- VCrRu2 (P4/mmm): DFT (r2SCAN) (remark: doubtful: the cell and its end members may not have kept one structure) excess enthalpy over a mechanical mixture of Pm-3m VRu and Pm-3m CrRu -64.24 meV/atom